Simulation summary

| formula | system | theory | remark | Rh-C separation at the saddle point for the dissociating bond [Å] | transition-state C–O distance for the bond being formed [Å] | ν_imag of the transition state (magnitude, slab frozen) [cm^-1] | transition-state net Bader charge of the adsorbate [e] | zero-point energy correction to the forward activation energy [eV] |
|---|---|---|---|---|---|---|---|---|
| the reaction RhCp(CO)2* + O* → RhCp(CO)* + CO2* on Rh(111) precovered with 5.1 O per nm² | 1.57 nm² cell | rev-vdW-DF2 | the barrier may be too high, as the path starts above the reactants' lowest state | 2.00 | 1.72 | 314 | -0.44 | -0.03 |